Computed values

crystal  symmetry  system  functional  mean outward NN displacement Δr around the defect [Å]  largest displacement of a host atom [Å]
AlGa2N3  Imm2  neutral Ga vacancy, 30-atom cell  r²SCAN  0.185  0.193
Cs₃ScV₂O₈  P-3m1  neutral vacancy on the oxygen sublattice (v_{O}) (2-fold site), 28-atom simulation cell  GGA-PBE  0.220  0.220
NiAl₇  P-1  neutral vacancy on the aluminum sublattice (V_{Al}) (next to 11 Al and 1 Ni), 32-atom simulation cell  GGA-PBEsol  -0.054  0.336
Co₃Ag₃Sb₂  P4mm  neutral vacancy on the silver sublattice (V_{Ag}) (next to 6 Ag, 2 Co and 4 Sb), 32-atom simulation cell  GGA-PBEsol  -0.060  0.158
ordered PbS₀.₈Te₀.₂  C2/m  neutral sulfur antisite on the lead site (S_{Pb}) (site 2 of 3), 30-atom simulation cell  GGA-PBE  -0.031  0.539
ordered Hf₀.₂₅Zr₀.₅Ti₀.₂₅Si  Pm  neutral vacancy on the hafnium sublattice (V_{Hf}), 32-atom simulation cell  r²SCAN  -0.072  0.119
ordered Hf₀.₅Zr₀.₅GeO₄  I-4  neutral vacancy on the germanium sublattice (V_{Ge}) (site 1 of 2), 24-atom simulation cell  GGA-PBEsol  0.165  0.181
TiSnSe₄  P3m1  neutral selenium antisite on the tin site (Se_{Sn}), 24-atom simulation cell  PBE+D3(BJ)  -0.033  0.042
Mg5ZnO6  Cmmm  neutral O vacancy (site 2 of 4), 24-atom cell  GGA-PBEsol  0.012  0.017
ordered Ge₁.₅Si₁.₅N₄  C2  neutral vacancy on the silicon sublattice (V_{Si}) (site 1 of 2), 28-atom simulation cell  GGA-PBEsol  0.138  0.214
WSeTe  P-6m2  neutral selenium antisite on the tellurium site (Se_{Te}), 24-atom simulation cell  PBE+D3(BJ)  -0.037  0.039
NaSrAs  P-62m  neutral vacancy on the strontium sublattice (V_{Sr}), 27-atom simulation cell  GGA-PBEsol  -0.033  0.531